DFT results

Formula, Symmetry, System, Method, Result
In3GaN4, Cm, -, PET-OMat-S (machine-learned potential), E_f -0.06 eV per atom
magnesium germanium nitride, "P3m1, #156", "gallium at the germanium position (GaGe), doped with 11.1% gallium, biaxially strained by +1.6% in the ordered crystal's own (0001) plane", DFT-PBEsol, total magnetic moment per cell 0.982 μ_B; largest on-site spin moment 0.237 μ_B